DFT results

G0W0@r²SCAN predicts that Be13C5N2 (space group Pnma) has a theoretical least direct gap by G0W0 with spin-orbit coupling of 2.67 eV and a theoretical excess of the least direct gap over the band gap by G0W0 with spin-orbit coupling of 0.00 eV.
G0W0@r²SCAN (with r²SCAN's spin-orbit coupling added) predicts that K2Pb2O3 (space group I213) has a theoretical least direct gap by G0W0 with spin-orbit coupling of 2.44 eV and a theoretical excess of the least direct gap over the band gap by G0W0 with spin-orbit coupling of 0.02 eV.
G0W0@r²SCAN (with r²SCAN's spin-orbit coupling added) gives Al4SnTe4 (space group I-4, No. 82) a theoretical least direct gap by G0W0 with spin-orbit coupling of 2.70 eV and a theoretical excess of the least direct gap over the band gap by G0W0 with spin-orbit coupling of 0.46 eV.
G0W0@r²SCAN (with r²SCAN's spin-orbit coupling added) predicts that CsNbSe2 (space group P63/mmc, No. 194) has a theoretical least direct gap by G0W0 with spin-orbit coupling of 1.25 eV and a theoretical excess of the least direct gap over the band gap by G0W0 with spin-orbit coupling of 0.67 eV.